| Compound | Symmetry | Case | Functional | Remark | Result |
|---|---|---|---|---|---|
| trigonal Cu3Nb2S8 | P-3m1 | - | r2SCAN+D3(BJ) | - | largest single-site spin moment (m_max) 0.340 μB |
| V2Se3Te | R3m | - | PBEsol+SOC | - | largest single-site spin moment (m_max) 0.950 μB; maximum absolute local orbital moment 0.006 μB |
| rhombohedral SrCrF6 | R-3m | - | r2SCAN | - | largest single-site spin moment (m_max) 1.788 μB |
| trigonal RaMnSeO6 | P312 | 6 GPa | PBEsol | - | largest single-site spin moment (m_max) 2.594 μB |
| BaOsF6 | R-3 | - | HSE06 | - | largest single-site spin moment (m_max) 1.244 μB |
| stannite-type CuMn2InSe4 | - | - | TASK | - | largest single-site spin moment (m_max) 4.431 μB |
| hexagonal VInO3 | P63/mmc | - | v2-sregTM | - | largest single-site spin moment (m_max) 1.858 μB; median optical transition energy 5.603 eV |
| RaSrCaFeS6 | F-43m | spins ferromagnetic | HSE06 | - | largest single-site spin moment (m_max) 2.991 μB |
| monoclinic Mn6S4SeTe | Cm | uniaxial strain ε = +1.5% along [001] | HSE06 | not the ground state | largest single-site spin moment (m_max) 4.604 μB; strain-induced change in total energy 0.818 meV/atom; uniaxial stress (+ tensile, − compressive) 0.714 GPa |
| rhombohedral AgNi2IO6 | R3 | ε_biax = +2% in the (0001) plane, all other strains zero | HISS | not the ground state | largest single-site spin moment (m_max) 1.810 μB; strain-induced change in total energy 9.808 meV/atom; mean biaxial stress (tension positive) 6.559 GPa |
| triclinic C4H10Br2CuN10 | P-1 | 2 GPa | HSE06+D3(BJ) | - | largest single-site spin moment (m_max) 0.666 μB |
| tetragonal Cs2KCrBrCl5 | I4mm | - | r2SCAN | - | largest single-site spin moment (m_max) 2.948 μB |
| trigonal Ca2MnI6 | P-31m | 1 GPa | r2SCAN+rVV10 | - | largest single-site spin moment (m_max) 4.483 μB |
| CsErO2 | R-3m | - | PBEsol | - | largest single-site spin moment (m_max) 2.853 μB |
| monoclinic Ni2Pd8Ga | C2/m | ferromagnetic | LDA | doubtful: the smearing may have much effect on the result | largest single-site spin moment (m_max) 0.676 μB |
| rhombohedral HgMn2GeO6 | R3 | - | HSE06 | - | largest single-site spin moment (m_max) 4.553 μB |